Compound	Space group	Theory	Result
Y2CoCuAl4	Amm2	r2SCAN	Al 3p orbital occupancy per atom 2.3; occupied Al 3p band centre relative to E_F -2.81 eV
BaEuCu2S2F2	P4mm	r2SCAN	Cu 3d orbital occupancy per atom 9.8; VBM-referenced center of mass of the occupied Cu 3d partial DOS -3.50 eV; S 3p orbital occupancy per atom 5.0; VBM-referenced center of mass of the occupied S 3p partial DOS -5.24 eV; F 2p orbital occupancy per atom 5.6; VBM-referenced center of mass of the occupied F 2p partial DOS -7.29 eV
Sr8In2Sn	Immm	r2SCAN	Sn 5p orbital occupancy per atom 4.3; occupied Sn 5p band centre relative to E_F -1.72 eV
Sc6CP2Se3	C2/m	r2SCAN	Sc 3d orbital occupancy per atom 1.8; occupied Sc 3d band centre relative to E_F -3.28 eV; C 2p orbital occupancy per atom 3.5; occupied C 2p band centre relative to E_F -2.48 eV; P 3p orbital occupancy per atom 4.1; occupied P 3p band centre relative to E_F -3.44 eV
GaCr2Te4	Fd-3m	r2SCAN+rVV10	Ga 4s orbital occupancy per atom 1.3; occupied Ga 4s band centre relative to E_F -7.33 eV; Ga 4p orbital occupancy per atom 1.8; Cr 3d orbital occupancy per atom 4.9; occupied Cr 3d band centre relative to E_F -2.62 eV; Te 5s orbital occupancy per atom 1.7
C18H20N2S2	P-1	r2SCAN+rVV10	S 3p orbital occupancy per atom 3.9; VBM-referenced center of mass of the occupied S 3p partial DOS -3.04 eV
NiAuZn3	P21/m	r2SCAN	Ni 3d orbital occupancy per atom 9.1; occupied Ni 3d band centre relative to E_F -1.54 eV; Au 5d orbital occupancy per atom 9.8; occupied Au 5d band centre relative to E_F -5.21 eV; Zn 3d orbital occupancy per atom 10; occupied Zn 3d band centre relative to E_F -7.71 eV
Cs2PaI6	Fm-3m	r2SCAN+rVV10	Cs 5p orbital occupancy per atom 6.0; VBM-referenced center of mass of the occupied Cs 5p partial DOS -8.94 eV; Pa 6d orbital occupancy per atom 2.5; Pa 5f orbital occupancy per atom 1.9; VBM-referenced center of mass of the occupied Pa 5f partial DOS -0.97 eV; I 5p orbital occupancy per atom 5.3
Sc6SiTe3Se2	C2/m	r2SCAN	Te 5p orbital occupancy per atom 4.7; occupied Te 5p band centre relative to E_F -4.04 eV; Se 4p orbital occupancy per atom 4.8; occupied Se 4p band centre relative to E_F -5.03 eV
Sc2CuSi	P21/m	r2SCAN	Sc 3d orbital occupancy per atom 1.9; occupied Sc 3d band centre relative to E_F -1.80 eV; Cu 3d orbital occupancy per atom 9.7; occupied Cu 3d band centre relative to E_F -3.60 eV; Si 3p orbital occupancy per atom 3.6; occupied Si 3p band centre relative to E_F -2.71 eV
TaCrB4	P6/mmm	r2SCAN	Ta 5d orbital occupancy per atom 3.9; occupied Ta 5d band centre relative to E_F -4.71 eV; Cr 3d orbital occupancy per atom 5.0; occupied Cr 3d band centre relative to E_F -2.56 eV; B 2p orbital occupancy per atom 2.6; occupied B 2p band centre relative to E_F -6.07 eV
Ba2Pd2Cu15	R-3m	r2SCAN	Ba 5p orbital occupancy per atom 6.0; occupied Ba 5p band centre relative to E_F -13.21 eV; Pd 4d orbital occupancy per atom 9.5; occupied Pd 4d band centre relative to E_F -2.87 eV; Cu 3d orbital occupancy per atom 9.8; occupied Cu 3d band centre relative to E_F -2.90 eV